Computed values

Within GGA-PBE, Zn6Cu2CO (space group No. 123) (remark: doubtful) is found to have a formation energy of 0.27 eV atom⁻¹. Within PW91, NaLiS2 (space group No. 187) (remark: doubtful: it includes the strain energy of another functional's geometry) is found to have a formation energy of -0.88 eV atom⁻¹. Within MACE-MPA-0 (machine-learned potential), Ti2TaCo6Al3 (space group No. 25) is found to have a formation energy of -0.35 eV atom⁻¹. Bi2TiAlO6 (space group No. 123) was studied in GGA-PBEsol, where its formation energy equals -2.11 eV atom⁻¹. NiCu7 (space group Cmmm) was studied in MACE-MPA-0 (machine-learned potential), where its formation energy equals 0.00 eV atom⁻¹. ScInN2 (space group R-3m) was studied in GGA-PBE (remark: doubtful: it includes the strain energy of another functional's geometry), where its formation energy equals -0.76 eV atom⁻¹. TaRuN2 (space group No. 187) was studied in LDA (remark: doubtful: it includes the strain energy of another functional's geometry), where its formation energy equals -0.46 eV atom⁻¹. SnSi3CGe3 (space group Pmm2) was studied in r²SCAN (remark: doubtful: it includes the strain energy of another functional's geometry), where its formation energy equals 0.19 eV atom⁻¹.